Computed values

| Formula | Symmetry | Case | Method | Remark | Result |
|---|---|---|---|---|---|
| pseudomorphic Si0.5Ge0.5 on Si(001) | - | Si atom (bonded to 3 Si at 2.33 to 2.35 Å and 1 Ge at 2.39 Å; 3.2 Å from the defect's centre; 6.3 Å into the Si0.5Ge0.5 from the interface) at interstitial H (charge +1; 8.3 Å into the Si0.5Ge0.5 from the interface) in a stack | r2SCAN ΔSCF on HSE06 geometries | atoms' shifts narrowly missed their lab check; one small model of the interface; the frozen core made Si's shifts 12% too large in test molecules | shift in the silicon 2p core-electron binding energy from its mean inside the pristine Si$_{0.5}$Ge$_{0.5}$ 0.31 eV |
| SiO$_{2}$/Si$_{3}$N$_{4}$ interface | - | Si atom (bonded to 3 O at 1.62 to 1.68 Å and 1 Si at 2.48 Å; 1.3 Å from the defect's centre; 3.9 Å into the amorphous SiO2 from the interface) at an O vacancy (charge 0; 5.1 Å into the amorphous SiO2 from the interface) in a stack | PBEsol ΔSCF on HSE06 geometries | atoms' shifts narrowly missed their lab check; one small model of the interface; the frozen core made Si's shifts 12% too large in test molecules | Si 2p chemical shift relative to the same atom in the absence of the defect -0.55 eV; Si 2p core-level shift in the initial-state approximation, with respect to the same atom in the absence of the defect -0.04 eV; screening part of the defect-induced Si 2p core-level shift (same atom, with vs. without the defect) -0.51 eV |
| SiO$_{2}$/Si(001) interface | - | Si atom (bonded to 1 F at 1.58 Å and 3 O at 1.60 to 1.63 Å; bonded to the added F; 1.9 Å into the amorphous SiO2 from the interface) at a regular Si-Si bond with added 2 F (charge 0; 1.1 Å into the amorphous SiO2 from the interface) in a stack | PBEsol ΔSCF on HSE06 geometries | atoms' shifts narrowly missed their lab check; one small model of the interface; atoms move off their sites; the frozen core made Si's shifts 12% too large in test molecules; includes this model's interface dipole | silicon 2p core-electron binding energy relative to its average inside the Si with the defect absent 3.85 eV; Si 2p core-level shift in the initial-state approximation, relative to the average for atoms inside the silicon in the absence of the defect 1.74 eV; final-state contribution to the Si 2p core-level shift relative to the mean line inside defect-free Si 2.11 eV |
| SiO$_{2}$ on (110)-oriented Si$_{0.75}$Ge$_{0.25}$ strained to match the silicon lattice | - | Si atom (bonded to 1 F at 1.61 Å, 2 Si at 2.34 to 2.35 Å and 1 Ge at 2.35 Å; bonded to the added F; 0.9 Å into the Si0.75Ge0.25 from the interface) at a Si dangling bond (backed by two Si and one Ge) with added F (charge 0; 0.3 Å into the Si0.75Ge0.25 from the interface) in a stack | PBEsol ΔSCF on HSE06 geometries | atoms' shifts narrowly missed their lab check; one small model of the interface; the frozen core made Si's shifts 12% too large in test molecules | shift in the silicon 2p core-electron binding energy from its mean inside the pristine Si$_{0.75}$Ge$_{0.25}$ 0.67 eV; initial-state component of the Si 2p binding-energy shift, referenced to the average peak position inside the pristine Si$_{0.75}$Ge$_{0.25}$ 0.27 eV; screening part of ΔBE(Si 2p) vs. avg. BE inside defect-free Si$_{0.75}$Ge$_{0.25}$ 0.40 eV |
| m-HfO$_{2}$(001)/a-SiO$_{2}$ heterostructure | - | Si atom (bonded to 3 O at 1.70 to 1.91 Å; 0.0 Å from the defect's centre; 1.4 Å into the amorphous SiO2 from the interface) at a regular Si atom (as a self-trapping site) (charge -2; 1.4 Å into the amorphous SiO2 from the interface) in a stack | PBEsol ΔSCF on HSE06 geometries | atoms' shifts narrowly missed their lab check; one small model of the interface; atoms move off their sites; the frozen core made Si's shifts 12% too large in test molecules | Si 2p binding energy shift relative to the average inside the defect-free amorphous SiO$_{2}$ -2.35 eV; initial-state term of the Si 2p XPS chemical shift, measured from the mean peak position within the amorphous SiO$_{2}$ layer of the model without the defect -1.72 eV; Si 2p binding energy shift arising from final-state effects, relative to the average line inside the amorphous SiO$_{2}$ in the absence of the defect -0.63 eV |
| SiO$_{2}$ on the polar planes of GaN | - | Si atom (bonded to 3 O at 1.58 to 1.79 Å and 1 N at 1.74 Å; 1.9 Å from the defect's centre; 1.0 Å into the amorphous SiO2 from the interface at the N face (000-1) of GaN) at an O vacancy (charge +2; 2.7 Å into the amorphous SiO2 from the interface at the N face (000-1) of GaN) in a stack | PBEsol ΔSCF on HSE06 geometries | atoms' shifts narrowly missed their lab check; one small model of the interface; the frozen core made Si's shifts 12% too large in test molecules | Si 2p chemical shift relative to the same atom in the absence of the defect 1.57 eV; Si 2p core-level shift in the initial-state approximation, with respect to the same atom in the absence of the defect 1.62 eV; screening part of the defect-induced Si 2p core-level shift (same atom, with vs. without the defect) -0.05 eV |
| 4H-SiC | P63mc | Mg on Si's site next to P on C's site, 4H polytype, charge -1, on the C site with 4 Si at 1.89 Å and the Si site with 4 C at 1.88 to 1.89 Å, atom: Si with 3 C at 1.86 to 1.88 Å and 1 P at 2.12 Å, 2.1 Å from the defect | r2SCAN ΔSCF | such values missed their lab check; the frozen core may make Si's shifts 10 to 20% too large | ΔE$_{B}$(Si 2p) relative to the same site in the perfect lattice -0.47 eV; Si 2p BE shift referenced to the mean over Si sites in the pristine host -0.46 eV; initial-state Si 2p binding-energy shift with respect to the corresponding site in the pristine crystal -0.39 eV; final-state relaxation contribution to the Si 2p BE shift from the perfect-lattice value at the same site -0.08 eV |
| model of the nitrided SiO$_{2}$–4H-SiC(11$\bar{2}$0) interface | - | Si atom (bonded to 4 C at 1.88 to 1.91 Å; 4.2 Å from the defect's centre; 5.3 Å into the 4H-SiC from the interface) at interstitial H (charge +1; 1.9 Å into the 4H-SiC from the interface) in a stack | r2SCAN ΔSCF on HSE06 geometries | atoms' shifts narrowly missed their lab check; one small model of the interface; the frozen core made Si's shifts 12% too large in test molecules | Si 2p core-level shift relative to the mean binding energy inside defect-free 4H-SiC 0.44 eV |